Simulation summary

formula  system  theory  remark  TS energy vs. gas-phase reactant [eV]
surface reaction HCOOH(ads) → CHOH(ads) + O(ads) on Rh(211) precovered with 1.7 ethylcyclopentadienyl groups per nm²  1.78 nm² cell  RPBE//rev-vdW-DF2  any barrier to entering the layer is left out  0.86